Computed values

We ran vdW-DF3-opt1 on beta-W and found that its bulk modulus B is 315 GPa. As measured, W (Im-3m) has a bulk modulus of 323.2 GPa (298 K, isothermal).

When Ca₂BiInS₅ (No. 36) is calculated with r2SCAN, the hole eff. mass (directional harmonic avg.) is 0.617 m0.

We ran HSE06 on CsRbH₂Cl₄ (No. 97) (P = 1 GPa) and found that its volumetric strain is -6.854 %.

When alpha-Ti (applied [0001]–[112̄0] shear of +6.75%) is calculated with rSCAN, the average band velocity magnitude at E_F is 2.920 10⁵ m/s, the total energy per atom referenced to zero strain is 12.63 meV per atom and the shear stress τ is 3.355 GPa.

We ran HSE06@PBE on MgZnSe₂ (No. 156) (under uniaxial strain of +4.5% in the [0001] direction, other dimensions fixed) and found that its calculated lowest direct band-gap energy E_dir is 2.370 eV.

We ran r2SCAN on BeCu₂SiTeSe₃ (No. 6) and found that its D(E) averaged from about 0.4 eV below to about 0.4 eV above E_F is 0.259 states/eV per atom.

We ran MACE-MPA-0 (machine-learned potential) on Ni₂MnFe (No. 25) and found that its Voigt–Reuss–Hill shear modulus is 92.10 GPa, its E_VRH is 230.2 GPa, its highest Γ-point phonon frequency of the simulation cell is 268.8 1/cm, its energy relative to the Pmmm ordering is -3.336 meV per atom, its Poisson's ratio (Voigt–Reuss–Hill average) is 0.250 and its v_L (polycrystal) is 5.819 km s⁻¹.

When SrLaGaO₄ (No. 107) is calculated with HSE06, the CBM effective mass is 0.58 m0.

We ran EAM (force field) on CoNiAg₂ (No. 187) and found that its bulk modulus B is 134 GPa.

We ran HSE06 on AuNCO (Cmcm) and found that its calculated lowest direct band-gap energy E_dir is 2.083 eV.

We ran mTASK on MnTeO3 (P21/c) (remark: not the ground state) and found that its largest local spin magnetic moment μ_spin is 4.640 μ_B.

When AgSnBi (No. 107) is calculated with rev-vdW-DF2, the formation energy per atom is 0.05 eV atom⁻¹.

When Ca₂Al₂SiGeO₈F₂ (No. 5) is calculated with r2SCAN, the bulk modulus B is 132 GPa.

We ran SevenNet-0 (machine-learned potential) on YPtNi3Pd (Imma) and found that its average volume per atom is 15.4 A^3/atom.

We ran HSE06 on Zn₂TeSO₈ (No. 115) and found that its volumetric mass density is 2.550 g/cm^3, its nearest-neighbor distance averaged over all atoms is 1.667 Å, its lattice parameter a is 5.785 Å, its length of lattice vector c is 8.140 Å and its ⟨d⟩ from the Zn site to its 4 NNs is 1.929 Å.

When Y₃Ni₂CuAl₃ (No. 189) is calculated with SevenNet-0 (machine-learned potential), the bulk modulus B is 87 GPa.